Calculated properties

Crystal & Symmetry & Functional & Result \\
\hline
Sr$_{2}$Zn$_{4}$GeSi$_{3}$ & #115 & DFT (r2SCAN) & volume 19.4 Å³/atom \\
Mn3VS6 & R3 & DFT (r2SCAN) & electrons per atom (filled shells, Mn 3d) 5.2; band centre from the Fermi level (filled shells, Mn 3d) -3.72 eV; electrons per atom (filled shells, V 3d) 3.7; band centre from the Fermi level (filled shells, V 3d) -2.14 eV; electrons per atom (filled shells, S 3p) 4.8; band centre from the Fermi level (filled shells, S 3p) -3.57 eV \\
La2InAl5 & Amm2 & DFT (r2SCAN) & states at the Fermi level per eV per atom of its element (La 5d) 0.49; states at the Fermi level per eV per atom of its element (La 4f) 0.071; states at the Fermi level per eV per atom of its element (In 5s) 0.020; states at the Fermi level per eV per atom of its element (In 5p) 0.22; states at the Fermi level per eV per atom of its element (Al 3p) 0.22 \\
Ti$_{5}$MoBi$_{2}$ & #139 & DFT (r2SCAN) & mean interband ε2 from 800 to 2500 nm 32 \\
In2SnTe2 & C2/m & r²SCAN+rVV10 & electrons per atom (filled shells, In 5s) 1.6; band centre from the Fermi level (filled shells, In 5s) -4.43 eV; electrons per atom (filled shells, In 5p) 1.4; electrons per atom (filled shells, Sn 5s) 1.8; band centre from the Fermi level (filled shells, Sn 5s) -6.61 eV; electrons per atom (filled shells, Sn 5p) 2.0 \\
Ca$_{2}$Fe$_{2}$O$_{7}$ & #227 & hybrid DFT (HSE06) & computed gap of one spin 1.59 eV \\
Zr$_{2}$Pt$_{2}$Zn & #127 & DFT (r2SCAN) & permittivity at 633 nm (ε1) 0.32; permittivity at 633 nm (ε2) 15 \\
Nb$_{3}$Mo(PO$_{4}$)$_{6}$ & #146 & r²SCAN+U & bulk over shear modulus 1.54; longitudinal sound speed 5.99 km/s; transverse sound speed 3.54 km/s; mean sound speed 3.92 km/s; Debye temperature 480 K; minimum lattice thermal conductivity 1.2 W/(m K) \\